Simulation summary

surface step CH3CO* + O* → CH2CO* + OH* on the (110) face of molybdenum by rev-vdW-DF2 (remark: not checked against measurements) → reaction energy (each species adsorbed separately) 0.90 eV
dissociation of adsorbed CH3CH(CH3)C(CH3)CH3 into adsorbed CH3C(CH3)C(CH3)CH3 and H on Ru(10-15) by r2SCAN+rVV10//rev-vdW-DF2 (remark: not checked against measurements) → reaction energy (each species adsorbed separately) -0.79 eV